1. Si–Si oxidation in Si(OH)3–Si(SiH3)3 (Si cluster model) by CH3COOOH(aq), stepwise oxidative pathway, 1 M etchant, 3 added explicit waters: r2SCAN-D4/SMD//B3LYP-D4 (remark: this method missed its lab check) maximum Gibbs energy rise from the reactants or any minimum to a later transition state at 25 °C 57.6 kJ/mol, log₁₀(k_TST/s⁻¹) per bond (25 °C, [etchant] = 1 M) 2.7
2. Si-O bond cleavage in Si(CF3)(OH)2-OSiH3 by OH⁻ in water (cluster model of a low-k film or silane monolayer), 3 additional explicit water molecules, 1 M etchant, associative pathway, not the lowest path found: ωB97M-V/SMD//B3LYP-D4 (remark: this method missed its lab check) maximum Gibbs energy rise from the reactants or any minimum to a later transition state at 25 °C 50.8 kJ/mol
3. reaction of the SiGe model cluster GeH(OH)2-SiH3 with OH⁻ and N(CH3)4⁺ in water that breaks the Ge–Si bond, 3 additional explicit water molecules, 1 M preassociated etchant, associative pathway: ωB97M-V/SMD//B3LYP-D4 (remark: this method missed its lab check; ωB97M-V's barriers for Ge and SiGe are far above those from measured etch rates) maximum Gibbs energy rise from the reactants or any minimum to a later transition state at 25 °C 71.9 kJ/mol, base-10 logarithm of the per-bond Eyring rate in s⁻¹ at 25 °C and a pre-associated etchant concentration of 1 mol L⁻¹ 0.2
4. neutral hydrolysis in water of the Si–C linkage in SiF3–CH2Cl (cluster model of a low-k film as made or after plasma exposure), pure water, 3 explicit water molecules added, via the associative pathway: r2SCAN-D4/SMD//B3LYP-D4 (remark: this method missed its lab check) maximum Gibbs energy rise from the reactants or any minimum to a later transition state at 25 °C 118.1 kJ/mol, log₁₀(k_TST/s⁻¹) per bond (pure H₂O, 25 °C) -7.9
5. the aqueous cleavage of the Ti-O bond of Ti(OH)3-OTi(OH)3 (a cluster model of TiO2) by F⁻, no further explicit waters, etchant at 1 mol/L, a path on which the metal first binds the new group: PBE0-D3(BJ)/SMD//B3LYP-D4 (remark: this method missed its lab check; the metal has fewer neighbors than in many solids, so may react far more easily than its film; the metal may hold too few waters; with so few waters the barrier may be far off; ωB97M-V's barriers on metals are below measured ones; forms with a further bridge, which can be much lower, were left out) maximum Gibbs energy rise from the reactants or any minimum to a later transition state at 25 °C 51.7 kJ/mol, log₁₀(k_TST/s⁻¹) per bond (25 °C, [etchant] = 1 M) 3.7
6. aqueous cleavage of the Ge-O bond of Ge(GeH3)2(OH)-OGeH3 (a cluster model of germanium's native oxide) by HF with H3O⁺, associative route in 1 M pre-associated etchant with 3 extra explicit solvent waters, an alternative to the lowest-lying route located: ωB97M-V/SMD//B3LYP-D4 (remark: this method missed its lab check) maximum Gibbs energy rise from the reactants or any minimum to a later transition state at 25 °C 16.4 kJ/mol
7. aqueous Si-C bond cleavage of SiF3-CH=CH2 by OH⁻ (cluster model of an as-deposited or plasma-treated low-k film), 3 additional explicit water molecules, 1 M etchant, associative pathway, not the lowest path found: r2SCAN-D4/SMD//B3LYP-D4 (remark: this method missed its lab check; rough, as a constrained structure stands in for a saddle) maximum Gibbs energy rise from the reactants or any minimum to a later transition state at 25 °C 111.4 kJ/mol
8. Si–N bond-breaking reaction between NH3 and Si(OH)3-NH2 (silicon nitride in the cluster approximation) under aqueous conditions, associative pathway, 3 additional explicit waters, etchant concentration 1 mol/L: PBE0-D3(BJ)/SMD//B3LYP-D4 (remark: this method missed its lab check; ωB97M-V's Si-N barriers are far below those from measured etch rates) maximum Gibbs energy rise from the reactants or any minimum to a later transition state at 25 °C 50.4 kJ/mol, log₁₀(k_TST/s⁻¹) per bond (25 °C, [etchant] = 1 M) 4.0
9. Si-C bond-breaking step in wet etching of low-k SiCOH (modeled by the Si(OH)3-CH3 cluster) by aqueous HF2⁻, associative pathway, 2 additional explicit waters, etchant concentration 1 mol/L: PBE0-D3(BJ)/SMD//B3LYP-D4 (remark: this method missed its lab check) maximum Gibbs energy rise from the reactants or any minimum to a later transition state at 25 °C 154.0 kJ/mol, log₁₀(k_TST/s⁻¹) per bond (25 °C, [etchant] = 1 M) -14.2
10. NH3-assisted Ge-Si hydrolysis step in aqueous etching of SiGe (modeled by the Ge(SiH3)3-SiH3 cluster), 1 M etchant, +3 explicit H2O, direct reaction, no adduct formed: PBE0-D3(BJ)/SMD//B3LYP-D4 (remark: this method missed its lab check; ωB97M-V's barriers for Ge and SiGe are far above those from measured etch rates) maximum Gibbs energy rise from the reactants or any minimum to a later transition state at 25 °C 174.1 kJ/mol, log₁₀(k_TST/s⁻¹) per bond (25 °C, [etchant] = 1 M) -17.7
11. the aqueous cleavage of the Si-N bond of Si(OH)3-N(CH3)SiH3 (a cluster model of SiCN) by acid hydrolysis with H3O⁺, 3 further explicit waters, etchant at 1 mol/L, associative path: PBE0-D3(BJ)/SMD//B3LYP-D4 (remark: this method missed its lab check; ωB97M-V's Si-N barriers are far below those from measured etch rates) maximum Gibbs energy rise from the reactants or any minimum to a later transition state at 25 °C 34.7 kJ/mol, log₁₀(k_TST/s⁻¹) per bond (25 °C, [etchant] = 1 M) 6.7
12. the aqueous cleavage of the Si-O bond of Si(OH)2F-OSi(OH)3 (a cluster model of SiO2) by H3PO4, 4 further explicit waters, etchant at 1 mol/L, associative path: PBE0-D3(BJ)/SMD//B3LYP-D4 (remark: this method missed its lab check) maximum Gibbs energy rise from the reactants or any minimum to a later transition state at 25 °C 56.1 kJ/mol, log₁₀(k_TST/s⁻¹) per bond (25 °C, [etchant] = 1 M) 3.0
13. cleavage of the Ge–F bond in Ge(OH)3-F by aqueous HF, associative pathway, 3 additional explicit waters, etchant concentration 1 mol/L: ωB97M-V/C-PCM//B3LYP-D4 (remark: this method missed its lab check) maximum Gibbs energy rise from the reactants or any minimum to a later transition state at 25 °C 25.4 kJ/mol, log₁₀(k_TST/s⁻¹) per bond (25 °C, [etchant] = 1 M) 8.3
14. Si–C bond breaking by HF2⁻ ions in aqueous solution for SiF3–CH2Cl, a cluster model of an unexposed or plasma-treated low-k dielectric film, associative pathway, 3 additional explicit waters, etchant concentration 1 mol/L: ωB97M-V/SMD//B3LYP-D4 (remark: this method missed its lab check) maximum Gibbs energy rise from the reactants or any minimum to a later transition state at 25 °C 85.8 kJ/mol, log₁₀(k_TST/s⁻¹) per bond (25 °C, [etchant] = 1 M) -2.2, log10 of the dilute-limit bimolecular TST rate constant per bond in M⁻¹ s⁻¹ at 25 °C 0.6
15. the aqueous oxidation of the Ge-Ge bond of GeH(GeH3)2-GeH3 (a cluster model of germanium) by H2O2, 3 further explicit waters, etchant at 1 mol/L, one-step oxidation: PBE0-D3(BJ)/SMD//B3LYP-D4 (remark: this method missed its lab check; another saddle is lower in this method; ωB97M-V's barriers for Ge and SiGe are far above those from measured etch rates) maximum Gibbs energy rise from the reactants or any minimum to a later transition state at 25 °C 167.7 kJ/mol, log₁₀(k_TST/s⁻¹) per bond (25 °C, [etchant] = 1 M) -16.6
16. the aqueous cleavage of the Ge-O bond of Ge(OH)3-OSiH3 (a cluster model of SiGe's oxide) by water, 1 further explicit water, in pure water, an alternative to the lowest path found, associative path: DLPNO-CCSD(T)/CBS//B3LYP-D4 plus ωB97M-V/SMD solvation (remark: this method missed its lab check) maximum Gibbs energy rise from the reactants or any minimum to a later transition state at 25 °C 98.1 kJ/mol
17. the aqueous cleavage of the Si-N bond of Si(NHSiH3)2(OH)-NHSiH3 (a cluster model of silicon nitride) by acetic acid, 3 further explicit waters, etchant at 1 mol/L, an alternative to the lowest path found, associative path: PBE0-D3(BJ)/SMD//B3LYP-D4 (remark: this method missed its lab check; ωB97M-V's Si-N barriers are far below those from measured etch rates) maximum Gibbs energy rise from the reactants or any minimum to a later transition state at 25 °C 61.3 kJ/mol
18. the aqueous cleavage of the Si-O bond of Si(NH2)2(OH)-OSiH3 (a cluster model of silicon oxynitride) by H2F3⁻, 3 further explicit waters, etchant at 1 mol/L, associative path: ωB97M-V/SMD//B3LYP-D4 (remark: this method missed its lab check; probably overstates the barrier, as another protonated group would leave first) maximum Gibbs energy rise from the reactants or any minimum to a later transition state at 25 °C 96.4 kJ/mol, log₁₀(k_TST/s⁻¹) per bond (25 °C, [etchant] = 1 M) -4.1
19. the aqueous cleavage of the Si-Si bond of SiH2(OH)-SiH3 (a cluster model of silicon) by acid hydrolysis with H3O⁺, 3 further explicit waters, etchant at 1 mol/L, direct path with no adduct: r2SCAN-D4/SMD//B3LYP-D4 (remark: this method missed its lab check; probably too high, as the hydronium must stay beside the bond) maximum Gibbs energy rise from the reactants or any minimum to a later transition state at 25 °C 148.8 kJ/mol, log₁₀(k_TST/s⁻¹) per bond (25 °C, [etchant] = 1 M) -13.3
20. aqueous-phase scission of the germanium–oxygen bond in Ge(OH)-OGeOH (a molecular model for GeO) by the HF2⁻ ion, 3 additional explicit water molecules, 1 M etchant, associative pathway, not the lowest path found: PBE0-D3(BJ)/SMD//B3LYP-D4 (remark: this method missed its lab check; rough, as a constrained structure stands in for a saddle) maximum Gibbs energy rise from the reactants or any minimum to a later transition state at 25 °C 64.2 kJ/mol
21. the aqueous oxidation of the Ge-Ge bond of GeH2(GeH3)-GeH3 (a cluster model of germanium) by H2O2, no further explicit waters, etchant at 1 mol/L, one-step oxidation: ωB97M-V/SMD//B3LYP-D4 (remark: this method missed its lab check; a closed shell was kept, though an open one is lower; B3LYP-D4 and ωB97M-V disagree, so the saddle may be misplaced; probably too high, as this functional overestimates saddles with a long O-O bond; ωB97M-V's barriers for Ge and SiGe are far above those from measured etch rates) maximum Gibbs energy rise from the reactants or any minimum to a later transition state at 25 °C 188.6 kJ/mol, log₁₀(k_TST/s⁻¹) per bond (25 °C, [etchant] = 1 M) -20.3, log10 of the dilute-limit bimolecular TST rate constant per bond in M⁻¹ s⁻¹ at 25 °C -20.3
22. the aqueous cleavage of the Sn-O bond of SnF3-OSn(OH)3 (a cluster model of SnO2) by water, 3 further explicit waters, in pure water, hydrolysis: r2SCAN-D4/SMD//B3LYP-D4 (remark: this method missed its lab check; the metal has fewer neighbors than in many solids, so may react far more easily than its film; the metal may hold too few waters; ωB97M-V's barriers on metals are below measured ones; forms with a further bridge, which can be much lower, were left out) maximum Gibbs energy rise from the reactants or any minimum to a later transition state at 25 °C 67.0 kJ/mol, log₁₀(k_TST/s⁻¹) per bond (pure H₂O, 25 °C) 1.0
23. the aqueous cleavage of the Al-As bond of AlCl2(H2O)-AsH2 (a cluster model of AlAs) by HCl, 3 further explicit waters, etchant at 1 mol/L, its parts already together, an alternative to the lowest path found, direct path with no adduct: LC-ωPBE-D3(BJ)/SMD//B3LYP-D4 (remark: this method missed its lab check; the metal has fewer neighbors than in many solids, so may react far more easily than its film; the metal may hold too few waters; ωB97M-V's barriers on metals are below measured ones) maximum Gibbs energy rise from the reactants or any minimum to a later transition state at 25 °C 52.4 kJ/mol
24. H3PO4-facilitated splitting of the Si–N linkage of Si(NH2)3-NHSiH3 (a molecular model of silicon nitride) by water in aqueous media, associative pathway, 3 additional explicit waters, etchant concentration 1 mol/L: PBE0-D3(BJ)/SMD//B3LYP-D4 (remark: this method missed its lab check; probably overstates the barrier, as another protonated group would leave first; a lower path may exist; ωB97M-V's Si-N barriers are far below those from measured etch rates) maximum Gibbs energy rise from the reactants or any minimum to a later transition state at 25 °C 37.0 kJ/mol, log₁₀(k_TST/s⁻¹) per bond (25 °C, [etchant] = 1 M) 6.3
25. OH⁻ attack on Si(SiH3)3–Cl (molecular model of silicon after a halogen etch) in water with rupture of the Si–Cl bond, 1 M etchant, +6 explicit H2O, direct reaction, no adduct formed: ωB97M-V/SMD//B3LYP-D4 (remark: this method missed its lab check; rough, as its top isn't a saddle) maximum Gibbs energy rise from the reactants or any minimum to a later transition state at 25 °C 28.5 kJ/mol, log₁₀(k_TST/s⁻¹) per bond (25 °C, [etchant] = 1 M) 7.8, log10 of the dilute-limit bimolecular TST rate constant per bond in M⁻¹ s⁻¹ at 25 °C 7.8
26. aqueous cleavage of the Si-O bond of Si(OSi(OH)3)F2-OSi(OH)3 (a cluster model of SiO2) by water (helped by H3PO4), associative pathway, 3 additional explicit waters, etchant concentration 1 mol/L: LC-ωPBE-D3(BJ)/SMD//B3LYP-D4 (remark: this method missed its lab check) maximum Gibbs energy rise from the reactants or any minimum to a later transition state at 25 °C 49.3 kJ/mol, log₁₀(k_TST/s⁻¹) per bond (25 °C, [etchant] = 1 M) 4.2
27. aqueous cleavage of the Ge-Ge bond of Ge(OGeH3)(GeH3)2-GeH3 (a cluster model of germanium under its native oxide) by F⁻, 1 M etchant, +3 explicit H2O, direct reaction, no adduct formed: ωB97M-V/C-PCM//B3LYP-D4 (remark: this method missed its lab check; ωB97M-V's barriers for Ge and SiGe are far above those from measured etch rates) maximum Gibbs energy rise from the reactants or any minimum to a later transition state at 25 °C 123.8 kJ/mol, log₁₀(k_TST/s⁻¹) per bond (25 °C, [etchant] = 1 M) -8.9
28. HF-mediated Si–O bond scission in the SiO2 model cluster Si(OH)3-OSi(OH)3 in water, 1 further explicit water, [etchant] = 1 M, associative path, not the lowest found: ωB97M-V/C-PCM//B3LYP-D4 (remark: this method missed its lab check) maximum Gibbs energy rise from the reactants or any minimum to a later transition state at 25 °C 79.3 kJ/mol
29. aqueous-phase scission of the silicon–oxygen bond in Si(OH)2F-OSiH3 (a molecular model for SiO2) by the OH⁻ ion, 6 additional explicit water molecules, 1 M etchant, associative pathway, not the lowest path found: r2SCAN-D4/SMD//B3LYP-D4 (remark: this method missed its lab check) maximum Gibbs energy rise from the reactants or any minimum to a later transition state at 25 °C 53.6 kJ/mol
30. the aqueous cleavage of the Si-Si bond of Si(OH)3-SiH2F (a cluster model of silicon) by HF, 3 further explicit waters, etchant at 1 mol/L, associative path: PBE0-D3(BJ)/SMD//B3LYP-D4 (remark: this method missed its lab check) maximum Gibbs energy rise from the reactants or any minimum to a later transition state at 25 °C 79.8 kJ/mol, log₁₀(k_TST/s⁻¹) per bond (25 °C, [etchant] = 1 M) -1.2
31. HF/H3O⁺ etching of the Ge-H bond of the Ge(SiH3)3-H cluster (model for SiGe) in water, 1 M pre-complexed etchant, +3 explicit H2O, direct reaction, no adduct formed: ωB97M-V/C-PCM//B3LYP-D4 (remark: this method missed its lab check; ωB97M-V's barriers for Ge and SiGe are far above those from measured etch rates) maximum Gibbs energy rise from the reactants or any minimum to a later transition state at 25 °C 149.0 kJ/mol, base-10 logarithm of the per-bond Eyring rate in s⁻¹ at 25 °C and a pre-associated etchant concentration of 1 mol L⁻¹ -13.3
32. the aqueous cleavage of the Al-O bond of AlF2(H2O)-OAl(OH)2(H2O) (a cluster model of Al2O3) by F⁻, 3 further explicit waters, etchant at 1 mol/L, a path on which the metal first binds the new group: ωB97M-V/C-PCM//B3LYP-D4 (remark: this method missed its lab check; the metal has fewer neighbors than in many solids, so may react far more easily than its film; the metal may hold too few waters; ωB97M-V's barriers on metals are below measured ones; forms with a further bridge, which can be much lower, were left out) maximum Gibbs energy rise from the reactants or any minimum to a later transition state at 25 °C 43.7 kJ/mol, log₁₀(k_TST/s⁻¹) per bond (25 °C, [etchant] = 1 M) 5.1